Simulation summary

1. thermally driven molybdenum ALD on (111)-oriented Mo with (η5-C5H5)2MoH2, O2 and H2 pulsed in that order, doses: 10 Pa for 2 s then 100 Pa for 10 s then 100 Pa for 10 s, with 5 s purges: a mean-field microkinetic model on r2SCAN+rVV10//rev-vdW-DF2 (worse than guessing on published processes) (remark: this model missed its lab check; the precursor already loosens a ligand as it lands; the model has no sink for the precursor's carbon, so any that stays limits growth; saturation is unsure, as dense layers rebuild the surface; self-limited growth, with solid MoO2 favoured) net areal density of Mo atoms added per cycle at 300 °C 2.0 atoms/nm²